Simulation summary

* NiAl (space group No. 221), [211] tensile deformation with full transverse and shear relaxation: r2SCAN stiffness of the softest long-wavelength acoustic wave (at 17.5% tensile strain) 13.9 GPa
* GaN (space group P63mc), wurtzite structure, in shear on (11-20) along [0001], other stresses relaxed: r2SCAN (remark: past the first instability in r2SCAN) stiffness of the softest long-wavelength acoustic wave (at 35% shear strain) -17.5 GPa